1. Zr3N2 (R-3c): DFT-r2SCAN compression modulus 206 GPa
2. ordered Mg0.25Cd0.5Zn0.25Te (I-4, tetragonal): DFT-r2SCAN compression modulus 42 GPa
3. FeCoB2 (Pmc21): DFT-r2SCAN compression modulus 278 GPa
4. GeRuZr (Ima2, orthorhombic): DFT-r2SCAN compression modulus 193 GPa
5. KCaAl2F9 (C2221): DFT-r2SCAN compression modulus 48 GPa
6. As2Mg2Zn (P3m1, trigonal): DFT-r2SCAN compression modulus 63 GPa
7. MoCoB (Pnma): DFT-r2SCAN compression modulus 329 GPa
8. Bi4Ge3O12 (I-43d): DFT-r2SCAN compression modulus 57 GPa
9. MgNi2O3 (Immm, orthorhombic): r2SCAN+rVV10 compression modulus 204 GPa
10. ordered ScTe0.5S0.5 (R3m, rhombohedral): DFT-r2SCAN compression modulus 86 GPa
11. Li2HfF6 (lithium hexafluorohafnate) (P-31m, trigonal): DFT-r2SCAN compression modulus 67 GPa
12. Rb2HfS3 (Pnma): DFT-r2SCAN compression modulus 26 GPa
13. ordered In0.75Al0.25N (Cm, monoclinic): DFT-r2SCAN compression modulus 154 GPa
14. As3Cu2Mg3O12 (C2/c, monoclinic): r2SCAN+rVV10 compression modulus 122 GPa
15. AsCa3I3 (I4132, cubic): r2SCAN+rVV10 compression modulus 26 GPa
16. Al2Bi2Y5 (Cmce, orthorhombic): DFT-r2SCAN compression modulus 61 GPa